Computed values

Compound & Space group & Theory & Remark & Result \\
\hline
Tl2HgSnS4 & C2 & M08-HX & - & calculated bandgap energy 4.23 eV \\
Ta2C & I4/mcm & vdW-DF3-opt2 & - & electronic DOS in a window of about ±0.2 eV centered on the Fermi energy 0.461 states/eV per atom \\
HfTiMoS$_6$ & R3 & LDA & doubtful & E$_f$ -1.27 eV per atom \\
HfZr$_2$PdNi$_3$Sb$_4$ & Pm & SevenNet-l3i5 (machine-learned potential) & without LO-TO splitting & maximum zone-center phonon frequency (no LO-TO splitting) 222 cm⁻¹ \\
TaTiCo4Mo2 & P-4m2 & GGA-PBEsol & - & E$_f$ 0.04 eV per atom \\
Cu7Au2 & P-31m & EAM (force field) & without LO-TO splitting & maximum zone-center phonon frequency (no LO-TO splitting) 212 cm⁻¹ \\
HfZr$_2$PtSe$_8$ & C2/m & rev-vdW-DF2 & - & E$_f$ -1.04 eV per atom \\
LiGaSnSe$_4$ & Aem2 & r²SCAN & doubtful & reciprocal of the direction-averaged inverse hole effective mass 0.916 mₑ \\